Calculated properties

r2SCAN gives LiYMgMoO6 (P21) a volumetric mass density of 4.67 g/cm3, an energy relative to competing phases of 26 meV per atom and a cohesive energy (E_coh) of 5.83 eV atom⁻¹.
r2SCAN+rVV10 predicts that Bi3 S3 Se1 (P2₁/m, no. 11) has a formation enthalpy of -0.3 eV atom⁻¹.
r2SCAN predicts that YRh3As2 (Pmmn) has an atomic volume of 17 A^3/atom.
r2SCAN predicts that O1 Pb2 Se1 (P4/nmm, no. 129) has a volumetric mass density of 7.85 g/cm3, an energy relative to competing phases of 86 meV per atom and a cohesive energy (E_coh) of 3.63 eV atom⁻¹.
Boltzmann equation in r2SCAN, with Zn's mass set to 24.3 predicts that Mg4ZnSe5 (R3m) (temperature: 300, mass of: Zn, mass: 24.3) has a share of κ_lat due to interband phonon tunnelling at 300 K (r2SCAN, Boltzmann equation, mass substitution on one element) of 0.91 %, a relative weight of four-phonon processes in the scattering of heat-conducting phonons at 300 K after changing the mass of one atomic species (r2SCAN Boltzmann transport) of 15.2 %, a phonon mean free path at 50% cumulative lattice thermal conductivity at 300 K (BTE, r2SCAN, one element's mass changed) of 69.1 nm, a lattice thermal conductivity along the a axis at 300 K from the Boltzmann transport equation in r2SCAN with the atomic mass of one element changed of 18.97 W/(m·K), a κl,b (300 K, BTE, r2SCAN, mass substitution on one element) of 18.97 W/(m·K) and a κL along c at 300 K (r2SCAN BTE, mass of one atomic species changed) of 15.87 W/(m·K).
HSE06 predicts that Nb2 O9 Sr4 (P2₁/c, no. 14) has an atomic volume of 14 A^3/atom.
r2SCAN+rVV10 gives a (100)-oriented surface of C4 La1 N8 Rb1 Si1 (I4̄, no. 82) a surface energy of 0.8 J m-2.
r2SCAN+rVV10 predicts that Y5AuSe4 (I4/m) (remark: without scattering by electrons; metallic, and in good metals electrons carry most of the heat; the lattice part leaves out scattering by electrons, so may be too high) has a κL along a at 300 K (BTE, r2SCAN) of 12.65 W/(m·K), a component of the lattice thermal conductivity tensor along b at 300 K (DFT-r2SCAN, BTE) of 12.65 W/(m·K), a r2SCAN BTE lattice thermal conductivity along c at 300 K of 18.71 W/(m·K), a κL (avg., isotopically pure, 300 K, r2SCAN-BTE) of 15.00 W/(m·K) and a lattice thermal conductivity along the most conductive direction at 300 K (BTE, r2SCAN) of 18.71 W/(m·K).
r2SCAN's bands fitted to HSE06's (with spin-orbit coupling) gives Ba2BiInS5 (Cmc21) an Eg of the adopted band structure in HSE06 with spin-orbit interaction of 2.05 eV.
PBEsol gives Al1 Ge3 Ni2 (P4̄m2, no. 115) an atomic volume of 15 A^3/atom.
HSE06 gives stannite CZGS an a-axis lattice thermal conductivity at 300 K (BTE, HSE06) of 8.34 W/(m·K), a κ_lat along the b axis at 300 K from the phonon Boltzmann equation in HSE06 of 8.34 W/(m·K), a lattice thermal cond. κ_latt ∥ c (T = 300 K, HSE06, Boltzmann eq.) of 7.38 W/(m·K), a cutoff MFP giving half of the total lattice thermal conductivity at 300 K by the BTE with the HSE06 hybrid functional of 150.4 nm, an average lattice thermal conductivity without isotope scattering at 300 K from the Boltzmann transport equation using HSE06 of 8.10 W/(m·K) and a HSE06-BTE ratio of four-phonon to total scattering for heat-conducting modes at T = 300 K of 14.9 %.
AMSET (r2SCAN's bands fitted to HSE06's, with spin-orbit coupling) predicts that Al1 Cu2 Ga1 O4 (P3̄m1, no. 164) (temperature: 300, bands: hse06, carriers: holes, doping: 19) has an AMSET thermopower at 300 K for 10¹⁹ cm⁻³ hole doping of 576 μV/K, a p-type PF_max (AMSET, 300 K) of 77.9 μW/(cm K²), a p-type PF_max (AMSET, best axis, 300 K) of 106.8 μW/(cm K²), an AMSET peak σS² along the most favorable axis divided by σS² along the least favorable axis at equal p-type doping and 300 K of 5.2 and a peak p-type ZT at 300 K with an assumed lattice thermal conductivity of 1.24.